Ca₂Rh₃Sb (R-3m) was studied in DFT (r2SCAN), where its phonon contribution to the basal-plane electrical resistivity at 300 K equals 42.60 μΩ·cm, its c-axis electron-phonon resistivity at 300 K equals 24.83 μΩ·cm, its electron-phonon coupling parameter equals 0.390 and its electronic mean free path ℓ at 300 K equals 5.940 nm.

CdZn3Te4 (P-4m2) (-0.8% biaxial strain in the (001) plane) was studied in DFT-PBEsol (remark: doubtful), where its orientationally averaged electronic relative permittivity ε_r,∞ equals 9.090 and its polarization-averaged long-wavelength refractive index equals 3.015.